formula  system  method  Si 3p character of the orbital vacated on vertical ionization [%]  La 5d character of the orbital vacated on vertical ionization [%]  H 1s character of the orbital vacated on vertical ionization [%]  Si 3s character of the orbital vacated on vertical ionization [%]  La 6s character of the orbital vacated on vertical ionization [%]  RMS radius of the orbital vacated by vertical ionization [Å]
gaseous LaCp2(SiH3)  name: bis(cyclopentadienyl)(silyl)lanthanum  ωB97M-V//ωB97X-D3(BJ)  58  16  10  6  4  1.8